{"compound": "Sn2MgO3", "space_group": "C2/m", "system": "(001) in-plane biaxial strain of -3%", "method": "DFT-LDA", "conduction-band effective mass [m_e]": 0.61}
{"compound": "WSi4C5", "space_group": "P3m1", "method": "HSE06 hybrid DFT", "computed band gap [eV]": 0.00}
{"compound": "CdPb3Se4", "space_group": "I4/mmm", "method": "r2SCAN meta-GGA", "lowest photon energy hν with α ≥ 10 μm⁻¹ [eV]": 1.796, "R(589 nm) [%]": 51.57, "real refractive index (589 nm)": 5.673, "real refractive index (193 nm)": 1.076, "extinction coefficient at 193 nm": 1.513}
{"compound": "Ga2MnV3C2", "space_group": "P-3m1", "system": "P-3m1 ordering, 17% unlike pairs", "method": "WC", "magnetic moment [μ_B/atom]": 0.33}
{"compound": "ordered AlP0.25As0.75", "space_group": "Amm2", "system": "same cell size and shape as Ga4PAs3", "method": "r2SCAN meta-GGA", "average nearest-neighbor distance ⟨dNN⟩ [Å]": 2.412, "average nearest-neighbor distance at the 4-coordinate Al site [Å]": 2.431}
{"compound": "WRu3", "space_group": "Imm2", "method": "DFT (PBEsol)", "density of states N(E) averaged over approximately EF ± 0.2 eV [states/eV per atom]": 0.802, "⟨vF⟩ [10⁵ m/s]": 4.886}
{"compound": "Cr2Te2BrI", "space_group": "Pmm2", "system": "spin polarisation off", "method": "DFT-LDA", "density of states N(E) averaged over approximately EF ± 0.4 eV [states/eV per atom]": 1.669}
{"compound": "ZnPbTe2", "space_group": "I-42d", "method": "optPBE-vdW", "E_f [eV atom⁻¹]": -0.30}
{"compound": "UPt2Ge2", "space_group": "P4/nmm", "method": "DFT-LDA", "remark": "doubtful: it includes the strain energy of another functional's geometry", "E_f [eV atom⁻¹]": -0.45}
{"compound": "Bi2FeSrO6", "space_group": "R3", "system": "up-up-down magnetic order", "method": "r2SCAN meta-GGA", "magnetic moment [μ_B/atom]": 0.13}
{"compound": "B4PBiSb2", "space_group": "Pmm2", "method": "HSE06 hybrid DFT", "computed lowest direct bandgap [eV]": 0.611}
{"compound": "CoKCs2C6N6", "space_group": "Fm-3m", "method": "PET-OMat-S (machine-learned potential)", "lowest zone-centre optic mode frequency (negative when imaginary) [cm-1]": -90.35}
{"compound": "Zn12TiHfY2", "space_group": "P-6m2", "method": "MACE-MPA-0 (machine-learned potential)", "Hill shear modulus [GPa]": 27.17, "E_VRH [GPa]": 72.35, "single-crystal elastic constant C11 [GPa]": 92.37, "single-crystal elastic constant C12 [GPa]": 61.55, "single-crystal elastic constant C13 [GPa]": 48.02, "single-crystal elastic constant C33 [GPa]": 152.3}
{"compound": "PbGeAs2", "space_group": "Fdd2", "method": "DFT (PBEsol)", "E_f [eV atom⁻¹]": 0.05}
{"compound": "Nb3Co3Al2", "space_group": "R32", "method": "MACE-MPA-0 (machine-learned potential)", "bulk modulus B [GPa]": 191}
{"compound": "Ag3NiCo3Ru", "space_group": "P1", "system": "P1 ordering, 47% unlike pairs", "method": "HSE06 hybrid DFT", "remark": "doubtful: it includes the strain energy of another functional's geometry", "E_f [eV atom⁻¹]": 0.23}
{"compound": "GaTi4C3 MAX phase", "system": "(0001) in-plane biaxial strain of +1%", "method": "DFT (PBEsol)", "atomic volume [Å³ per atom]": 11.8}
{"compound": "ZnSiN2 (zinc silicon nitride)", "space_group": "P-6m2", "method": "rev-vdW-DF2", "lowest zone-centre optic mode frequency (negative when imaginary) [cm-1]": -225.5}
{"compound": "SiO2 (silica)", "space_group": "P6322", "method": "DFT (PBEsol)", "remark": "doubtful", "hole effective mass mh* harmonically averaged over directions [m_e]": 1.660}
{"compound": "Zn2TlRbP2", "space_group": "P-3m1", "method": "DFT (PBEsol)", "E_f [eV atom⁻¹]": -0.23}
{"compound": "RbIF", "space_group": "I4/mmm", "method": "DFT-LDA", "computed band gap [eV]": 1.15}
{"compound": "ZnHg2Cd2Se5", "space_group": "I-4m2", "method": "TASK", "computed band gap [eV]": 0.87}
{"compound": "Al3Cd4AgBa2", "space_group": "P-4m2", "system": "same cell size and shape as Ba2AgIn4Al3", "method": "DFT (PBEsol)", "bulk modulus B [GPa]": 43}
{"compound": "Cs2InCl5", "space_group": "P4/mmm", "system": "+1% uniaxial strain along [100]", "method": "r2SCAN meta-GGA", "energy difference ΔE with respect to the unstrained lattice [meV/atom]": 0.215, "axial stress under uniaxial loading (tensile positive) [GPa]": 0.186}